Computed values

Compound; Symmetry; Theory; V/N [Å^3/atom]
Ge3 Mg4 Sr1; P4/mmm; PBEsol; 22.3
Ge1 S4 Si3; Cm; r²SCAN+D3(BJ); 22.5